Calculated properties

DFT (LDA) gives the (110) face of Ag1 In1 Ir1 Mg1 (F-43m) (6.8-Å-thick slab) (remark: doubtful) an average DOS within approximately ±0.2 eV of the Fermi level of 0.497 states/eV per atom.

DFT (PBEsol) predicts that the (100) surface of ScHf2Si2 (P4/mbm) (3.5 Å film) has an average DOS within approximately ±0.2 eV of the Fermi level of 1.434 states/eV per atom.

r2SCAN+rVV10 gives the (100) face of Si2 Ta2 V1 (P4/mbm) (12.9-Å-thick slab) an average DOS within approximately ±0.2 eV of the Fermi level of 0.609 states/eV per atom.

DFT (PBEsol) gives the (110) face of Co1 Ga1 Mn1 (I4mm) (4.2-Å-thick slab) an average DOS within approximately ±0.2 eV of the Fermi level of 1.165 states/eV per atom, a spin polarization near E_F of -41.29 % and a maximum local spin moment of 3.166 μ_B.

DFT (r2SCAN) gives the (110) face of C1 O1 Ti4 (I41md) (9.9-Å-thick slab) an average DOS within approximately ±0.2 eV of the Fermi level of 0.950 states/eV per atom.

HSE12+SOC predicts that a (001) film of Y5Ir2 (about 7 Å thick, with Ru for the outermost Ir) has an average DOS within approximately ±0.2 eV of the Fermi level of 0.490 states/eV per atom.

vdW-DF3-opt1 predicts that a (10-10) film of Sr2LaAg6 (about 14 Å thick ({11-20} on the underlying hexagonal axes), with Au for the outermost Ag) (remark: doubtful) has an average DOS within approximately ±0.2 eV of the Fermi level of 0.494 states/eV per atom.

DFT (PBEsol) predicts that the (110) face of Mo3 Nb2 (P4/mmm) (9.0-Å-thick slab) has an average DOS within approximately ±0.2 eV of the Fermi level of 0.794 states/eV per atom.

DFT (PBEsol) predicts that AgCu (P4/mmm) has an average DOS within approximately ±0.2 eV of the Fermi level of 0.285 states/eV per atom.

hybrid DFT (HSE06) predicts that the (11-20) surface of Hf2Te3 (R-3) (10.3 Å film) has an average DOS within approximately ±0.2 eV of the Fermi level of 0.309 states/eV per atom.

DFT (LDA) predicts that the (111) face of AuCu3-type UPb3 (Pm-3m) (10.9-Å-thick slab) (remark: not the ground state) has an average DOS within approximately ±0.2 eV of the Fermi level of 2.642 states/eV per atom, a spin polarization near E_F of 79.20 % and a maximum local spin moment of 2.389 μ_B.

vdW-DF-cx predicts that the (110) face of Hf1 Ir3 Sc2 (P4/mmm) (8.8-Å-thick slab) (remark: doubtful) has an average DOS within approximately ±0.2 eV of the Fermi level of 0.699 states/eV per atom.

DFT (r2SCAN) predicts that the (10-10) surface of FeCoNi2 (P-3m1) (6.4 Å film) has an average DOS within approximately ±0.2 eV of the Fermi level of 0.916 states/eV per atom, a spin polarization near E_F of -70.91 % and a maximum local spin moment of 3.009 μ_B.

DFT (PBEsol) gives Ag1 Al2 Cu2 (P4/mbm) an average DOS within approximately ±0.2 eV of the Fermi level of 0.261 states/eV per atom, an elastic tensor component C11 of 118.2 GPa, an elastic tensor component C12 of 131.4 GPa, an elastic tensor component C13 of 112.0 GPa, an elastic tensor component C33 of 170.5 GPa and an elastic tensor component C44 of 60.42 GPa.

DFT (PBEsol) gives the (110) face of Fe1 Ir4 Ru1 (Pmmm) (4.4-Å-thick slab) an average DOS within approximately ±0.2 eV of the Fermi level of 1.399 states/eV per atom, a spin polarization near E_F of -0.22 % and a maximum local spin moment of 2.719 μ_B.

r2SCAN+SOC predicts that the (100) face of Ag2 Ba1 In2 (P4/nmm) (7.2-Å-thick slab) has an average DOS within approximately ±0.2 eV of the Fermi level of 0.701 states/eV per atom.

DFT (PBEsol) gives the (100) surface of Ca2Ni2Ge (C2/c) (8.9 Å film) (remark: doubtful) an average DOS within approximately ±0.2 eV of the Fermi level of 0.622 states/eV per atom.

optB88-vdW predicts that the (001) face of Ag8 Al1 (I4/mmm) (8.1-Å-thick slab) (remark: doubtful: the k-mesh, or the interpolation on it, may be too coarse) has an average DOS within approximately ±0.2 eV of the Fermi level of 0.362 states/eV per atom.

vdW-DF-C09 predicts that Al1 Cu3 (P63/mmc) has an average DOS within approximately ±0.2 eV of the Fermi level of 0.306 states/eV per atom.

r2SCAN+D3(BJ) gives 4H-Ag (P63/mmc) an average DOS within approximately ±0.2 eV of the Fermi level of 0.262 states/eV per atom and a ⟨v_F⟩ of 14.28 10⁵ m/s.

DFT (r2SCAN) predicts that the (10-10) face of Cu1 Hf6 Te2 (P-62m) (19.5-Å-thick slab) has an average DOS within approximately ±0.2 eV of the Fermi level of 0.801 states/eV per atom.

hybrid DFT (HSE06) gives the (11-20) face of Au2 Nb1 (P6/mmm) (6.9-Å-thick slab) an average DOS within approximately ±0.2 eV of the Fermi level of 0.653 states/eV per atom.

DFT (LDA) predicts that the (110) surface of Co4Pt4Ni (I4/mmm) (11.2 Å film) has an average DOS within approximately ±0.2 eV of the Fermi level of 1.361 states/eV per atom, a spin polarization near E_F of -54.93 % and a maximum local spin moment of 1.911 μ_B.

DFT (r2SCAN) gives the (010) face of As1 Nb1 P2 Ta2 (Amm2) (5.0-Å-thick slab) an average DOS within approximately ±0.2 eV of the Fermi level of 0.489 states/eV per atom.